yttrium iridium silicide Y$_2$IrSi in Amm2 by AM05 => density of states within about 0.2 eV of the Fermi level 0.715 states/eV per atom, mean Fermi velocity 3.033 10⁵ m/s
intermetallic Mg$_3$Co$_2$Cu in Cmmm by AM05 => density of states within about 0.2 eV of the Fermi level 0.725 states/eV per atom
yttrium oxide Y$_3$O in P6$_3$22 by r2SCAN+rVV10 => density of states within about 0.2 eV of the Fermi level 1.196 states/eV per atom
SnHg$_4$S$_4$Te in R3m by GGA-PBEsol => density of states within about 0.2 eV of the Fermi level 0.255 states/eV per atom